Calculated properties

According to DFT (r2SCAN), CoNi5Cu10 (Cmmm) has an avg. distance from Co to its 12 NNs of 2.512 Å.

According to DFT-PBEsol, Cr2Co3Ni3 (Fmmm) (remark: doubtful) has an avg. distance from Co to its 12 NNs of 2.457 Å.

At the DFT (r2SCAN) level, Fe2Co3Ir7 (Cmmm) shows an avg. distance from Co to its 12 NNs of 2.639 Å.

According to DFT (r2SCAN), Hf3CoPt2Ge3 (Amm2) has an avg. distance from Co to its 12 NNs of 2.798 Å.